According to HISS+SOC, the (010) facet of BaTiO3 (C2/c) (slab thickness = 10.8 Å) has a computed band gap of 5.79 eV. Measurements on bulk BaTiO3 (tetragonal, P4mm) find a band gap of 3.3 eV.
At the hybrid DFT (HSE06) level, NaFeH3 (P63/mmc) (remark: doubtful: the run may have ended in a false, metastable or unconverged electronic or spin state) shows a computed band gap of 0.00 eV.
At the hybrid DFT (HSE06) level, DyAgAu4 (I-4m2) shows a computed band gap of 0.00 eV.
At the hybrid DFT (HSE06) level, LaYCrN4 (P2_1/m) shows a computed band gap of 2.34 eV.
According to HISS+SOC, a sheet of ZrSnS3Se (Pmn21) (1 layer) has a computed band gap of 1.16 eV.
According to vdW-DF-cx, Cs2RbI3Br6 (C2/m) has a computed band gap of 1.81 eV.
At the rVV10 level, LiSrP (P6_3/mmc) shows a computed band gap of 1.37 eV.
According to DFT (r2SCAN), Hf2Ni2GaSb (I-42d) has a computed band gap of 0.55 eV.
At the hybrid DFT (HSE06) level, Sr2PtLi (Cm) shows a computed band gap of 0.00 eV.
According to HSE06+D3, a two-dimensional crystal of Hf2ZrS4Se2 (C2) (layer count 2) has a computed band gap of 1.68 eV.
According to hybrid DFT (HSE06), the (110) facet of MgAgBi (F-43m) (slab thickness = 16.4 Å) has a computed band gap of 0.00 eV.
According to hybrid DFT (HSE06), InAl2NAs2 (Cm) has a computed band gap of 0.00 eV.